Calculations on geikielite (MgTiO3) with NEVPT2 yield a Ni²⁺ ³A_2 → ³T_2 transition energy of 1.00 eV, a d–d excitation energy to the ³T_1(F) state of nickel(II) of 1.69 eV and a Ni²⁺ ³T_1(P) band position of 3.30 eV.